{"formula": "Mn3Ga4", "sg": "C2/m", "xc": "DFT-r2SCAN", "average atomic basin volume of manganese from Bader analysis [Å^3]": 12.9, "average atomic basin volume of gallium from Bader analysis [Å^3]": 16.9}
{"formula": "monoclinic Mg₂Mn₃AlS₈", "sg": "#12", "xc": "DFT-r2SCAN", "average atomic basin volume of magnesium from Bader analysis [Å^3]": 6.4, "average atomic basin volume of manganese from Bader analysis [Å^3]": 10.2, "average atomic basin volume of aluminum from Bader analysis [Å^3]": 4.7, "average atomic basin volume of sulfur from Bader analysis [Å^3]": 27.6}